[r²SCAN] Li4Ta3Mo4Re3N16 in Amm2: D_calc = 9.71 g/cc, decomposition energy ΔEd (compound minus competing phases) = -30 meV/atom, atomisation energy per atom = 5.94 eV atom⁻¹
[r²SCAN] Re27N8 in P-6m2, no spin: V/N = 12.5 Å³ per atom
[r²SCAN] ZrSi2N4 in P-3m1, (0001) surface: ionisation energy = 6.63 eV
[r²SCAN] WMn4Pb4 in C2/m: calculated energy band gap = 0.00 eV
[r²SCAN] Sc6IrO12 in R-3: maximum local moment m_max = 1.18 Bohr magnetons, saturation magnetization = 0.00 T, energy by which FM order is favored over the best competing order = -4 meV per magnetic atom
[r2SCAN+rVV10] Al13O9 in Pmc21: bulk modulus K = 74 GPa
[r²SCAN] Sc3MgCo4Si4 in Pm: D_calc = 4.92 g/cc, atomisation energy per atom = 4.95 eV atom⁻¹, N(EF) = 0.272 per eV per atom
[r²SCAN] perovskite LaErO3: D_calc = 7.90 g/cc, decomposition energy ΔEd (compound minus competing phases) = 3 meV/atom
[derived from HSE06, and from the study of doping limits (r2SCAN+rVV10, against HSE06's band edges)] SrLaInS4 in P21: width of the Fermi-level window between the doping limits = 1.07 eV
[r²SCAN] W2NiPt3 in Cm, V_Ni^×, μ_Ni at the Ni-rich limit: defect formation enthalpy ΔHf = 1.76 eV
[r²SCAN] YCuZn in Pnma: bulk modulus K = 81 GPa
[r²SCAN] Al2AsP in P3m1, (11-20) surface: ionisation energy = 5.71 eV
[r²SCAN] WCr in Pm-3m: G = 144 GPa, modulus of elasticity = 372 GPa
[DD-r2SCANH with spin-orbit coupling] Pb2Lu2O7 in Fd-3m: offset of the lowest direct gap above the band gap computed with DD-r²SCANH = 0.00 eV
[r2SCAN+U] CaFe15ScGe7O32 in P1 (remark: the magnetic order is undecided): maximum local moment m_max = 3.88 Bohr magnetons, saturation magnetization = 0.06 T, energy by which FM order is favored over the best competing order = -10.4 meV per magnetic atom
[r²SCAN] Zn3(BO3)2 in Pnnm: formation enthalpy = -2.04 eV atom⁻¹
[r²SCAN] Ba2CdHfO5 in Pmm2: bulk modulus K = 115 GPa
[optB86b-vdW] Sn2Nb2Se4Cl3 in R3: total magnetic moment per atom = 0.00 μ_B/atom
[r²SCAN] HfTeO5 in P-1: total magnetic moment per atom = 0.00 μ_B/atom
[HSE06] MgAl2O4 in R3m: calculated minimum direct band gap = 6.63 eV
[HSE06] SnO in Cmcm: calculated energy band gap = 1.81 eV [measured: SnO (P4/nmm): band gap 0.7 eV (indirect, approximate)]
[r2SCAN+rVV10] SrSnSe2 in R-3m, (10-14)-oriented surface: surface energy per unit area = 0.38 J/m2
[r²SCAN] PaCo2Si2 in I4/mmm: total magnetic moment per atom = 0.23 μ_B/atom
[r²SCAN] SrNi3In2 in P6/mmm: calculated energy band gap = 0.00 eV
[PBE0] TlNbO4 in P2/c: calculated minimum direct band gap = 4.53 eV, D_calc = 7.88 g/cc, decomposition energy ΔEd (compound minus competing phases) = -20 meV/atom
[r²SCAN] Ag7Po6 in Pmm2: bulk modulus K = 29 GPa
[r²SCAN] CuGeSi3As3 in Pmn21, neutral Cu vacancy, Cu-rich: defect formation enthalpy ΔHf = 0.88 eV
[r2SCAN+rVV10] Ga2Te5 in I4/m, (110)-oriented surface: ionisation energy = 5.17 eV
[r2SCAN+rVV10] RbY4TaO9 in P21/m: total magnetic moment per atom = 0.00 μ_B/atom
[r²SCAN] NpHfC2 in R-3m, (10-14)-oriented surface: work function = 2.96 eV
[r²SCAN] CaMgGe3 in Pm-3n, (211) surface: work function = 3.42 eV
[HSE06] CaSnSiO5 in C2/c: calculated minimum direct band gap = 5.43 eV, calculated SOC-corrected band gap = 5.34 eV